First-principles data

| Crystal | Case | Functional | Remark | Areal density of H(film)–Si(electrode) contacts [per nm²] | Minimum d(H–Si) across the interface (film H, electrode Si) [angstrom] | Average H(film)–Si(electrode) contact distance [angstrom] | Areal density of O(film)–Si(electrode) contacts [per nm²] | Minimum d(O–Si) across the interface (film O, electrode Si) [angstrom] | Average O(film)–Si(electrode) contact distance [angstrom] |
|---|---|---|---|---|---|---|---|---|---|
| polar o-phase (Pca21) Hf0.5Zr0.5O2 (001) layer between two grounded Si-terminated CoSi2 (001) contacts | 8 cation planes thick, ordered alloy, fluorite-type CoSi2 strained to fit the film, abrupt single-domain model, polarization counted from cubic fluorite, with 1/2 O added and 1/2 H added for each outermost cation at its top interface, polarized toward the top interface, at the interface that the polarization points toward | r2SCAN+rVV10 | not checked against measurements; the electrode is strained by up to 5.1%; an electrode reconstructed | 3.8 | 1.68 | 1.68 | 11.4 | 1.72 | 1.75 |